Pd12In3Bi (P4/mmm) by r²SCAN => bare plasma frequency ωpl 3.52 eV, vF,rms 3.42 ×10⁵ m/s, resistivity–mean free path product (ρλ) 16.7 ×10⁻¹⁶ Ω m², min. plasma freq. 2.97 eV, ωp,max 3.76 eV, ρλ product along the best axis 15.4 ×10⁻¹⁶ Ω m²
Ca2Rh2Zn3Ga (Cm) by r²SCAN => bare plasma frequency ωpl 3.65 eV, vF,rms 5.33 ×10⁵ m/s, resistivity–mean free path product (ρλ) 21.0 ×10⁻¹⁶ Ω m², min. plasma freq. 2.72 eV, ωp,max 4.22 eV, ρλ product along the best axis 16.7 ×10⁻¹⁶ Ω m²
Y2Rh2In (C2/c) by r²SCAN => bare plasma frequency ωpl 2.78 eV, vF,rms 3.22 ×10⁵ m/s, resistivity–mean free path product (ρλ) 22.7 ×10⁻¹⁶ Ω m², min. plasma freq. 2.13 eV, ωp,max 3.29 eV, ρλ product along the best axis 17.1 ×10⁻¹⁶ Ω m²
Ba2InSb2 (Cmc21) by r2SCAN+rVV10 => bare plasma frequency ωpl 1.83 eV, vF,rms 4.16 ×10⁵ m/s, resistivity–mean free path product (ρλ) 65.7 ×10⁻¹⁶ Ω m², min. plasma freq. 1.04 eV, ωp,max 2.75 eV, ρλ product along the best axis 32.1 ×10⁻¹⁶ Ω m²